Computed values

## Sc2CrRu3 [P6_3/mmc, #194]
r2SCAN results
N_3d(EF) of Sc in states/(eV·Sc atom): 0.40
N_3d(EF) of Cr in states/(eV·Cr atom): 0.52
N_4d(EF) of Ru in states/(eV·Ru atom): 1.11

## Ca2CuAg [Amm2]
r2SCAN results
shear modulus G: 17.9 GPa
tensile modulus: 46.7 GPa
Poisson's ratio (μ): 0.30
crystallographic density Dx: 4.13 g cm⁻³
bulk modulus: 39.1 GPa
universal anisotropic index: 0.39

## NiFeSe4 [P2_1/c, #14]
HSE06 results
calculated band gap: 1.55 eV

## ScCoCuIn [F-43m, #216]
r²SCAN+SOC results
Co orbital moment for magnetization along the c axis: 0.065 Bohr magnetons
Co orbital moment for magnetization along the a axis: 0.066 Bohr magnetons

## AgCd3Br8 [C2/m]
r²SCAN+rVV10 results
principal EFG component Vzz at the Ag site: 9.52 ×10²¹ V/m²
asymmetry parameter of the electric field gradient at Ag: 0.04

## Y2Cu5Al5 [Pmmm]
r2SCAN results
average Y Bader charge: 1.67 e
average Cu Bader charge: -1.40 e
average Al Bader charge: 0.74 e

## NaP4N7 [C2/c, #15]
r2SCAN results
minimum P–N interatomic distance: 1.57 Å
minimum Na–N interatomic distance: 2.43 Å

## Fr2UI6 [Fm-3m, #225]
r²SCAN+U results
ΔEf: -1.46 eV atom⁻¹

## ZrMnAl2 [Cmcm]
r2SCAN results
N_4d(EF) of Zr in states/(eV·Zr atom): 0.44
N_3d(EF) of Mn in states/(eV·Mn atom): 0.38
N_3p(EF) of Al in states/(eV·Al atom): 0.093

## C4H6ON2S2 [P-1]
r²SCAN+SOC results
Eg (r2SCAN+SOC): 3.00 eV

## KNaTeBr6 [P312, #149]
r²SCAN+SOC results
VB spin splitting: 42 meV
spin-splitting parameter α of the valence band: 0.18 eV Å
spin-orbit-induced spin splitting in the conduction band: 210 meV

## NZP-type KHf2(PO4)3
r2SCAN results
bulk modulus B: 129 GPa